Calculated properties

According to PBE, BCT-zinc monoxide has an E − E_WZ of 23.19 meV atom⁻¹.
According to r2SCAN, rock-salt CdS (Fm-3m) (remark: doubtful: it includes the strain energy of another functional's geometry) has an E − E_WZ of 86.91 meV atom⁻¹.
At the vdW-DF2 level, cubic zinc monoselenide shows an E − E_WZ of 0.47 meV atom⁻¹.
According to PBEsol, rock-salt aluminium nitride (remark: doubtful) has an E − E_WZ of 103.6 meV atom⁻¹.